In the lab, S (Fddd) shows a Young's modulus of 19.5 GPa. In the lab, S (amorphous, glassy) shows a Poisson's ratio of 0.379 (273 K). In the lab, S (orthorhombic, Fddd) shows a shear modulus of 5.3 GPa (single crystal, 298 K, isotropic average). With PET-OMAD-S+D3(BJ) (machine-learned potential), we obtain for S (P3121) (remark: doubtful: it relaxed to a cell whose proportions differ from the given one's by over 8%) an arithmetic mean of the Voigt and Reuss shear moduli of 12.70 GPa, a VRH-averaged elastic modulus E of 33.10 GPa and a Hill-averaged Poisson ratio of 0.303.
With SevenNet-0 (machine-learned potential), we obtain for FeSb3 (Im-3) (on the lattice of RhSb3) an arithmetic mean of the Voigt and Reuss shear moduli of 20.86 GPa, a VRH-averaged elastic modulus E of 55.88 GPa, a C$_{11}$ of 100.5 GPa, a C$_{12}$ of 36.83 GPa, a C$_{44}$ of 15.61 GPa and a Hill-averaged Poisson ratio of 0.340.
With MACE-MPA-0 (machine-learned potential), we obtain for ZnNiBi$_2$ (P$\bar{3}$m1, No. 164) an arithmetic mean of the Voigt and Reuss shear moduli of 27.81 GPa, a VRH-averaged elastic modulus E of 72.59 GPa, a C$_{11}$ of 95.64 GPa, a C$_{12}$ of 43.78 GPa, a C$_{13}$ of 45.30 GPa and a C$_{33}$ of 99.46 GPa.
With PET-OMat-S (machine-learned potential), we obtain for CrMnO$_3$ (R3, No. 146) an arithmetic mean of the Voigt and Reuss shear moduli of 87.62 GPa, a VRH-averaged elastic modulus E of 225.3 GPa, a C$_{11}$ of 295.4 GPa, a C$_{12}$ of 133.0 GPa, a C$_{13}$ of 115.1 GPa and a C$_{33}$ of 266.8 GPa.
Experiment gives SrZrO3 (perovskite, Pnma) a Young's modulus of 170 GPa. Calculations on cubic SrZrO3 (Pm-3m) with LAK yield an arithmetic mean of the Voigt and Reuss shear moduli of 95.25 GPa, a VRH-averaged elastic modulus E of 239.2 GPa, a C$_{11}$ of 330.0 GPa, a C$_{12}$ of 79.49 GPa and a C$_{44}$ of 79.21 GPa.
With CHGNet 0.3.0 (machine-learned potential), we obtain for In$_2$MnF$_4$ (I4/mmm, No. 139) an arithmetic mean of the Voigt and Reuss shear moduli of 9.03 GPa, a VRH-averaged elastic modulus E of 25.01 GPa, a C$_{11}$ of 63.48 GPa, a C$_{12}$ of 0.90 GPa, a C$_{13}$ of 39.73 GPa and a C$_{33}$ of 88.07 GPa.
With PET-OMat-S (machine-learned potential), we obtain for Bi2RuFeO6 (R3) an arithmetic mean of the Voigt and Reuss shear moduli of 33.05 GPa, a VRH-averaged elastic modulus E of 89.63 GPa, a C$_{11}$ of 186.8 GPa, a C$_{12}$ of 127.1 GPa, a C$_{13}$ of 70.60 GPa and a C$_{33}$ of 104.3 GPa.
Calculations on sperrylite (platinum diarsenide) with DFT (PBEsol) yield an arithmetic mean of the Voigt and Reuss shear moduli of 91.45 GPa, a VRH-averaged elastic modulus E of 229.5 GPa, a C$_{11}$ of 325.0 GPa, a C$_{12}$ of 71.58 GPa and a C$_{44}$ of 73.35 GPa.
Experimentally, CoPt (phase not stated) has a Young's modulus of 196.13 GPa (tempered after quenching, partly ordered). With EAM (force field), we obtain for L10 CoPt (P4/mmm) an arithmetic mean of the Voigt and Reuss shear moduli of 66.73 GPa, a VRH-averaged elastic modulus E of 183.0 GPa, a C$_{11}$ of 346.4 GPa, a C$_{12}$ of 165.9 GPa, a C$_{13}$ of 212.0 GPa and a C$_{33}$ of 261.9 GPa.
Calculations on InGaNSb (Pmm2, No. 25) with PET-OMat-S (machine-learned potential) yield an arithmetic mean of the Voigt and Reuss shear moduli of 17.02 GPa and a VRH-averaged elastic modulus E of 46.69 GPa.
Calculations on ZnCdSc$_4$O$_8$ (F$\bar{4}$3m, No. 216) with MACE-MPA-0 (machine-learned potential) yield an arithmetic mean of the Voigt and Reuss shear moduli of 58.04 GPa, a VRH-averaged elastic modulus E of 153.5 GPa, a C$_{11}$ of 195.0 GPa, a C$_{12}$ of 118.4 GPa, a C$_{44}$ of 76.71 GPa and a Hill-averaged Poisson ratio of 0.322.
With GFN1-xTB (tight binding), we obtain for InAl$_2$P$_3$ (P3m1, No. 156) an arithmetic mean of the Voigt and Reuss shear moduli of 30.71 GPa, a VRH-averaged elastic modulus E of 80.29 GPa, a C$_{11}$ of 113.5 GPa, a C$_{12}$ of 49.55 GPa, a C$_{13}$ of 42.40 GPa and a C$_{33}$ of 129.7 GPa.
With DFT (PBEsol), we obtain for lithium bismuthate (R$\bar{3}$c, No. 167) an arithmetic mean of the Voigt and Reuss shear moduli of 64.22 GPa, a VRH-averaged elastic modulus E of 162.6 GPa, a C$_{11}$ of 206.5 GPa, a C$_{12}$ of 76.25 GPa and a C$_{13}$ of 79.23 GPa.
With PET-OMat-S (machine-learned potential), we obtain for Mg$_2$Cd$_2$HgS$_5$ (P3m1, No. 156) an arithmetic mean of the Voigt and Reuss shear moduli of 17.91 GPa, a VRH-averaged elastic modulus E of 48.31 GPa, a C$_{11}$ of 78.17 GPa, a C$_{12}$ of 44.80 GPa, a C$_{13}$ of 37.73 GPa and a C$_{33}$ of 82.77 GPa.
With SevenNet-l3i5 (machine-learned potential), we obtain for Sn3SSeTe (P3m1, no. 156) (lattice parameters set to Pb3SSeTe values) an arithmetic mean of the Voigt and Reuss shear moduli of 5.57 GPa, a VRH-averaged elastic modulus E of 15.39 GPa, a C$_{11}$ of 52.13 GPa, a C$_{12}$ of 17.61 GPa, a C$_{13}$ of 14.42 GPa and a C$_{33}$ of 20.72 GPa.
With SevenNet-l3i5 (machine-learned potential), we obtain for α-sodium aluminate an arithmetic mean of the Voigt and Reuss shear moduli of 87.17 GPa, a VRH-averaged elastic modulus E of 216.8 GPa, a C$_{11}$ of 303.9 GPa, a C$_{12}$ of 104.5 GPa, a C$_{13}$ of 47.10 GPa and a C$_{33}$ of 274.6 GPa.
Calculations on FePtNi$_2$ (Pmm2, No. 25) with MACE-MPA-0 (machine-learned potential) yield an arithmetic mean of the Voigt and Reuss shear moduli of 96.10 GPa, a VRH-averaged elastic modulus E of 250.6 GPa, a Hill-averaged Poisson ratio of 0.304, a longitudinal wave speed c$_L$ in a polycrystal of 5.284 km/s, a S-wave velocity of the polycrystalline material of 2.806 km/s and an elastic-constant Debye temperature T$_D$ of 402.0 K.
With MACE-MPA-0 (machine-learned potential), we obtain for RuNi$_3$Ge$_2$Si$_2$ (Pm, No. 6) an arithmetic mean of the Voigt and Reuss shear moduli of 68.91 GPa and a VRH-averaged elastic modulus E of 179.8 GPa.
With MACE-MPA-0+D3(BJ) (machine-learned potential), we obtain for Rb$_2$Ag$_2$SiGeO$_6$ (C2, No. 5) an arithmetic mean of the Voigt and Reuss shear moduli of 18.48 GPa and a VRH-averaged elastic modulus E of 46.02 GPa.
Calculations on V$_4$AlTe$_8$ (F$\bar{4}$3m, No. 216) with SevenNet-0 (machine-learned potential) yield an arithmetic mean of the Voigt and Reuss shear moduli of 13.78 GPa, a VRH-averaged elastic modulus E of 33.02 GPa, a C$_{11}$ of 31.94 GPa, a C$_{12}$ of 11.41 GPa and a C$_{44}$ of 16.77 GPa.
With DFT (PBE), we obtain for BaCaSn$_2$O$_6$ (P4/mmm, No. 123) an arithmetic mean of the Voigt and Reuss shear moduli of 80.82 GPa, a VRH-averaged elastic modulus E of 203.3 GPa, a C$_{11}$ of 262.1 GPa, a C$_{12}$ of 84.02 GPa and a C$_{13}$ of 75.12 GPa.
Calculations on Ba$_2$Ag$_2$PBi (P$\bar{6}$m2, No. 187) with PBE+D3 yield an arithmetic mean of the Voigt and Reuss shear moduli of 21.56 GPa, a VRH-averaged elastic modulus E of 54.64 GPa, a C$_{11}$ of 82.44 GPa, a C$_{12}$ of 41.51 GPa, a C$_{13}$ of 18.31 GPa and a C$_{33}$ of 50.62 GPa.
With SevenNet-0 (machine-learned potential), we obtain for K$_2$Al$_2$SO$_3$ (R$\bar{3}$m, No. 166) an arithmetic mean of the Voigt and Reuss shear moduli of 24.90 GPa, a VRH-averaged elastic modulus E of 66.17 GPa, a C$_{11}$ of 137.2 GPa, a C$_{12}$ of 57.26 GPa, a C$_{13}$ of 27.07 GPa and a C$_{33}$ of 98.73 GPa.
With PET-OMat-S (machine-learned potential), we obtain for PtNi$_3$GeSi (P3m1, No. 156) an arithmetic mean of the Voigt and Reuss shear moduli of 48.61 GPa, a VRH-averaged elastic modulus E of 134.5 GPa, a C$_{11}$ of 286.0 GPa, a C$_{12}$ of 198.6 GPa, a C$_{13}$ of 139.6 GPa and a C$_{33}$ of 237.8 GPa.
Calculations on NaCaLaI$_6$ (P312, No. 149) with PET-MAD-S 1.6 (machine-learned potential) yield an arithmetic mean of the Voigt and Reuss shear moduli of 9.02 GPa, a VRH-averaged elastic modulus E of 23.32 GPa, a C$_{11}$ of 29.19 GPa, a C$_{12}$ of 13.85 GPa, a C$_{13}$ of 13.86 GPa and a C$_{33}$ of 27.41 GPa.
With DFT (PBE), we obtain for Sc$_3$YAlN$_5$ (R3m, No. 160) an arithmetic mean of the Voigt and Reuss shear moduli of 128.3 GPa, a VRH-averaged elastic modulus E of 315.1 GPa, a C$_{11}$ of 369.7 GPa, a C$_{12}$ of 118.0 GPa, a C$_{13}$ of 86.76 GPa and a C$_{33}$ of 417.2 GPa.
Calculations on TaV$_6$N$_7$ (R$\bar{3}$, No. 148) with MACE-MPA-0 (machine-learned potential) yield an arithmetic mean of the Voigt and Reuss shear moduli of 68.51 GPa, a VRH-averaged elastic modulus E of 186.4 GPa, a C$_{11}$ of 314.5 GPa, a C$_{12}$ of 169.4 GPa, a C$_{13}$ of 183.3 GPa and a C$_{33}$ of 299.8 GPa.
Calculations on titanium orthosilicate (P2, No. 3) with rigid-ion Morse (force field) yield an arithmetic mean of the Voigt and Reuss shear moduli of 23.56 GPa and a VRH-averaged elastic modulus E of 49.50 GPa.
Calculations on B2 ZnLa with PET-OMat-S (machine-learned potential) yield an arithmetic mean of the Voigt and Reuss shear moduli of 17.70 GPa, a VRH-averaged elastic modulus E of 46.79 GPa, a C$_{11}$ of 52.81 GPa, a C$_{12}$ of 39.16 GPa, a C$_{44}$ of 32.79 GPa and a Hill-averaged Poisson ratio of 0.322.
Calculations on Al$_3$As$_2$Sb (I$\bar{4}$m2, No. 119) (on the lattice of Ga3As2Sb) with PET-MAD-S 1.6 (machine-learned potential) yield an arithmetic mean of the Voigt and Reuss shear moduli of 35.05 GPa, a VRH-averaged elastic modulus E of 88.86 GPa, a C$_{11}$ of 115.4 GPa, a C$_{12}$ of 27.05 GPa, a C$_{13}$ of 48.53 GPa and a C$_{33}$ of 94.81 GPa.
Calculations on ordered TiSi$_{0.5}$Ge$_{0.5}$ (C2/m, No. 12) with PET-OMAD-S (machine-learned potential) yield an arithmetic mean of the Voigt and Reuss shear moduli of 37.49 GPa, a VRH-averaged elastic modulus E of 102.4 GPa, a Hill-averaged Poisson ratio of 0.365, a longitudinal wave speed c$_L$ in a polycrystal of 5.663 km/s, a S-wave velocity of the polycrystalline material of 2.610 km/s and an elastic-constant Debye temperature T$_D$ of 356.4 K.
Calculations on AuSrH$_3$ (Pm$\bar{3}$m, No. 221) with PET-OMat-S (machine-learned potential) yield an arithmetic mean of the Voigt and Reuss shear moduli of 23.49 GPa, a VRH-averaged elastic modulus E of 63.66 GPa, a C$_{11}$ of 107.2 GPa, a C$_{12}$ of 56.25 GPa, a C$_{44}$ of 22.25 GPa and a Hill-averaged Poisson ratio of 0.355.